[HSE06-D3(BJ)//r2SCAN+rVV10] Si(111), with one Cl on each top Si atom, etch step (*Si)3SiCl + Cl(g) → (*Si)2SiCl2 + *Si• (Cl• breaking the Si-Si back bond), 1.15 nm² cell (remark: this method missed its lab check on barriers; its electronic state is in doubt; semilocal DFT tends to lower or remove radicals' barriers; the etchant has already bound at the start; the saddle may be that of another motion): activation energy from the initial state = 0.22 eV, highest overall barrier between any state and a later state on the energy profile = 0.22 eV